When the (10-11) rhombohedral PtPd2Ge4 surface (R-3m) (13.5 Å film) is calculated with HSE06, the electron work function is 4.69 eV.